Formula & Symmetry & Case & Theory & Remark & Result \\
\hline
InGa3As4 & P-43m & Ti on In's site & the study of a defect in DD-RSH-CAM (with r²SCAN+rVV10's lattice and size correction) & - & donor level below the CBM (DD-RSH-CAM) 1.14 eV \\
Cd2GeSiP4 & I-4 & interstitial Co & the study of a defect in DD-RSH-CAM (with r²SCAN's lattice and size correction) & - & donor level below the CBM (DD-RSH-CAM) 0.25 eV; DD-RSH-CAM energy separation between the deepest defect level and the nearer of the VBM and CBM 0.96 eV \\
Y3BiO6 & R-3, rhombohedral & tantalum substitutional on yttrium & the study of a defect in DD-RSH-CAM (on r²SCAN's structures) & - & donor level below the CBM (DD-RSH-CAM) 1.74 eV; defect acceptor level above the VBM (DD-RSH-CAM) 2.93 eV; DD-RSH-CAM energy separation between the deepest defect level and the nearer of the VBM and CBM 1.74 eV \\
β-Al2Te3 & P21/c & Te on Al's site & the study of a defect in DD-RSH-CAM (with r²SCAN+rVV10's lattice and size correction) & - & donor level below the CBM (DD-RSH-CAM) 1.84 eV; defect acceptor level above the VBM (DD-RSH-CAM) 1.17 eV; DD-RSH-CAM energy separation between the deepest defect level and the nearer of the VBM and CBM 1.17 eV \\
GaN & - & interstitial gallium & a hydrogen-like model (on r²SCAN's band mass) & a hydrogen-like estimate & donor level below the CBM (DD-RSH-CAM) 0.03 eV \\
3C-SiC & F-43m, cubic & lithium interstitial & a hydrogen-like model (on r²SCAN's band mass) & a hydrogen-like estimate & donor level below the CBM (DD-RSH-CAM) 0.04 eV; DD-RSH-CAM energy separation between the deepest defect level and the nearer of the VBM and CBM 0.04 eV \\
Ta3O6N & Cm, monoclinic & hafnium substitutional on tantalum & the study of a defect in DD-RSH-CAM (with r²SCAN's lattice and size correction) & - & donor level below the CBM (DD-RSH-CAM) 2.62 eV; defect acceptor level above the VBM (DD-RSH-CAM) 1.58 eV; DD-RSH-CAM energy separation between the deepest defect level and the nearer of the VBM and CBM 1.58 eV \\
Tl2GeTeO6 & R3, rhombohedral & lithium interstitial & the study of a defect in DD-RSH-CAM (with r²SCAN+rVV10's lattice and size correction) & - & donor level below the CBM (DD-RSH-CAM) 1.08 eV; defect acceptor level above the VBM (DD-RSH-CAM) 2.89 eV; DD-RSH-CAM energy separation between the deepest defect level and the nearer of the VBM and CBM 1.08 eV \\
Ca2Bi10O17 & P1, triclinic & scandium substitutional on calcium & the study of a defect in DD-RSH-CAM (with r²SCAN+rVV10's lattice and size correction) & - & donor level below the CBM (DD-RSH-CAM) 0.86 eV; defect acceptor level above the VBM (DD-RSH-CAM) 3.46 eV; DD-RSH-CAM energy separation between the deepest defect level and the nearer of the VBM and CBM 0.86 eV \\
As4S5 & P21/m, monoclinic & lithium interstitial & the study of a defect in DD-RSH-CAM (on r²SCAN+rVV10's structures) & - & donor level below the CBM (DD-RSH-CAM) 0.32 eV; defect acceptor level above the VBM (DD-RSH-CAM) 2.63 eV; DD-RSH-CAM energy separation between the deepest defect level and the nearer of the VBM and CBM 0.32 eV \\
Sb2F7 & P21/m, monoclinic & bismuth interstitial & the study of a defect in DD-RSH-CAM (on r²SCAN+rVV10's structures) & - & donor level below the CBM (DD-RSH-CAM) 2.77 eV; defect acceptor level above the VBM (DD-RSH-CAM) 4.92 eV; DD-RSH-CAM energy separation between the deepest defect level and the nearer of the VBM and CBM 3.71 eV \\
Ca4Bi2O & I4/mmm & Bi vacancy & a hydrogen-like model (on r²SCAN+rVV10's band mass) & a hydrogen-like estimate & donor level below the CBM (DD-RSH-CAM) 0.01 eV \\